- ordered ZrSe0.5Te1.5 (P3m1): DFT (LDA) density of states within about 0.4 eV of the Fermi level 0.331 states/eV per atom
- IrCu3 (R-3m): r2SCAN+rVV10 computed band gap 0.00 eV